Simulation summary

According to MS2, ZrPdAl2 [Cmcm] has a N(E) within ~0.2 eV of EF of 0.408 states/eV per atom. At the MS-PBEl level, hexagonal MoN (molybdenum mononitride) [P63/mmc] (-1.2% isotropic strain within the (11-20) plane) shows a N(E) within ~0.2 eV of EF of 0.355 states/eV per atom, an E_strain of 7.542 meV per atom and an avg. in-plane stress (+ = tension) of -9.545 GPa. At the v2-sregTM level, cubic ScCo2Al [Fm-3m] (in the unit cell of ScCo2Sn) shows a N(E) within ~0.2 eV of EF of 0.232 states/eV per atom, a Fermi-surface average of vF of 2.832 10⁵ m/s and a largest local magnetic moment (spin contribution) of 0.001 μB. At the vdW-DF2 level, Ru2AlP [P4/mmm] shows a N(E) within ~0.2 eV of EF of 0.219 states/eV per atom, a Fermi-surface average of vF of 7.356 10⁵ m/s, a Hill shear modulus of 71.62 GPa, a VRH Young's modulus of 189.4 GPa, a C11 of 374.7 GPa and a C12 of 73.47 GPa. At the OFR2 level, PdAu3 [Pmm2] (remark: doubtful) shows a N(E) within ~0.2 eV of EF of 0.371 states/eV per atom and a Fermi-surface average of vF of 8.018 10⁵ m/s. At the r2SCAN meta-GGA level, Zn7Al [Fm-3m] shows a N(E) within ~0.2 eV of EF of 0.260 states/eV per atom. According to WC, rhombohedral LuTiN2 [R-3m] has a N(E) within ~0.2 eV of EF of 0.339 states/eV per atom and a Fermi-surface average of vF of 5.643 10⁵ m/s. At the HSE03 level, trigonal SrMgIn2Zn2 [P-3m1] (in the unit cell of SrMgAg2Zn2) shows a N(E) within ~0.2 eV of EF of 0.315 states/eV per atom. According to BEEF-vdW, tetragonal Ti3Pt4 [I4/mmm] (uniaxially strained by -1.6% along [100]) has a N(E) within ~0.2 eV of EF of 0.864 states/eV per atom, an E_strain of 0.781 meV per atom and a uniaxial tensile stress (negative in compression) of -0.823 GPa. At the DFT-LDA level, ScNbSn [P4/nmm] shows a N(E) within ~0.2 eV of EF of 1.054 states/eV per atom. According to DFT (PBEsol), TaRhFe [P63/mmc] has a N(E) within ~0.2 eV of EF of 0.663 states/eV per atom, a Hill shear modulus of 109.3 GPa, a VRH Young's modulus of 289.3 GPa, a C11 of 476.9 GPa, a C12 of 208.9 GPa and a C13 of 141.4 GPa. At the SCAN level, tetragonal TiMoCu [P4/nmm] shows a N(E) within ~0.2 eV of EF of 0.482 states/eV per atom. According to HSE06 hybrid DFT, Nb2Ti2CN2 [Imm2] (on the lattice of Nb2Mo2CN2) has a N(E) within ~0.2 eV of EF of 0.340 states/eV per atom. According to r2SCAN+rVV10, Pb2HfNbO6 [R3m] has a N(E) within ~0.2 eV of EF of 0.446 states/eV per atom. According to r2SCAN+rVV10, tetragonal HfCoCuSi2 [I-4m2] has a N(E) within ~0.2 eV of EF of 0.633 states/eV per atom. According to DFT (PBEsol), tetragonal BaZn3In [I4mm] has a N(E) within ~0.2 eV of EF of 0.614 states/eV per atom. At the WC level, tetragonal CoRh2Au [I-4m2] shows a N(E) within ~0.2 eV of EF of 1.753 states/eV per atom, a Fermi-surface average of vF of 2.187 10⁵ m/s, a DOS spin polarization near EF of -14.74 % and a largest local magnetic moment (spin contribution) of 1.958 μB. According to r2SCAN+SOC, tetragonal IrNi [P4/mmm] has a N(E) within ~0.2 eV of EF of 1.042 states/eV per atom. At the rVV10 level, trigonal TiWSe2Te2 [P3m1] (in the unit cell of NbWSe2Te2) shows a N(E) within ~0.2 eV of EF of 0.362 states/eV per atom. At the optB88-vdW level, tetragonal IrPtGe4 [P4/mmm] shows a N(E) within ~0.2 eV of EF of 0.308 states/eV per atom. According to r2SCAN meta-GGA, tetragonal GdSnN [P4/nmm] has a N(E) within ~0.2 eV of EF of 0.465 states/eV per atom, a DOS spin polarization near EF of 28.28 % and a largest local magnetic moment (spin contribution) of 6.877 μB. According to rVV10, MoIrAl [Imma] has a N(E) within ~0.2 eV of EF of 0.708 states/eV per atom. According to DFT (PBEsol), tetragonal FePtNi [I4mm] has a N(E) within ~0.2 eV of EF of 0.784 states/eV per atom, a Fermi-surface average of vF of 4.100 10⁵ m/s, a DOS spin polarization near EF of -45.13 %, a Hill shear modulus of 102.1 GPa, a VRH Young's modulus of 267.1 GPa and a C11 of 406.3 GPa. At the DFT-LDA level, hexagonal TiSTe [P-6m2] (pressurized to 6 GPa) shows a N(E) within ~0.2 eV of EF of 0.836 states/eV per atom and a largest local magnetic moment (spin contribution) of 0.000 μB.